* Li2PbMnBr6 [R3]: r2SCAN+U+rVV10 shifted to the HSE06 gap lowest photon energy with direct absorption coefficient α$_{dir}$ ≥ 1 μm⁻¹ 4.40 eV, theoretical optical absorption onset relative to E$_{g}$ 0.15 eV, lowest photon energy with direct absorption coefficient α$_{dir}$ ≥ 10 μm⁻¹ 4.55 eV, 589 nm absorption coefficient due to k-conserving transitions 0.00 per μm, ideal solar cell efficiency for a 0.5 μm thick absorber with direct absorption only 0.0 %
* Ag2Au8Al3 [Cmmm]: r2SCAN E$_{form}$ -0.2 eV atom⁻¹
* Cs4RbI5 [Immm]: r2SCAN+rVV10 shifted to the HSE06 gap static refractive index n(0) 1.70, ε$_{inf}$ 2.88, 589 nm refractive index 1.73, birefringence in the long-wavelength limit 0.001, birefringence Δn at 589 nm 0.001, Abbe value 27
* tetragonal ScSeCl [P4$_{2}$/mmc, no. 131]: r2SCAN+rVV10 shifted to the HSE06 gap static refractive index n(0) 2.34, ε$_{inf}$ 5.48, 589 nm refractive index 2.53, birefringence in the long-wavelength limit 0.273, birefringence Δn at 589 nm 0.426, lowest photon energy with direct absorption coefficient α$_{dir}$ ≥ 1 μm⁻¹ 2.93 eV